First-principles data

formula & symmetry & case & functional & remark & result \\
\hline
non-crystalline In–Ga–Zn oxide with [In]:[Ga]:[Zn] = 2:3:1 & - & O atom (bonded to 3 Ga; 3.04 Å from the defect) at an O vacancy (charge 0; the missing O was bonded to 1 In and 2 Ga; nearest metals Ga at 1.5 Å, Ga at 1.5 Å, In at 2.3 Å, Ga at 2.7 Å and Ga at 3.5 Å) & LAK on r2SCAN geometries & such values missed their lab check; a learned potential made the glass & quadrupole coupling C_Q of ¹⁷O 4.06 MHz \\
alpha-aluminium oxide & R-3c & V$_{O}$ defect, M$_{tot}$ = 0 μ_B at q = 0, M$_{tot}$ = 1 μ_B at q = -1 & DD-r2SCAN & one charge is never the lowest (negative U); such values missed their lab check & relaxation energy (charge 0, from the geometry of charge -1) 2.00 eV; Huang Rhys factor (charge 0, from the geometry of charge -1) 44; effective phonon energy (charge 0, along the 0/-1 configuration coordinate) 40 meV; effective phonon energy (charge -1, along the 0/-1 configuration coordinate) 37 meV; emission width at 0 K (hole capture at charge -1) 0.73 eV \\